Crystal  Case  Functional  Remark  in-plane IR intensity per cell (x + y) [km/mol]
SiO₂(101) (α-cristobalite) terminated by 2.4 OH and 2.4 trimethylsilyloxy groups per nm²  band of the bend of OH bonded to Si (mixed with the Si-O stretch of OH bonded to Si; motion of the slab's own bonds; one mode per cell) at the reacting site before the step O-H* + SiMe3(NMe2) → O-SiMe3* + HNMe2, lateral cell size 1.6 nm²  PBEsol  not checked against measurements; one of several forms of this termination; less sure, as it couples to atoms that were held; rough, from few k-points  42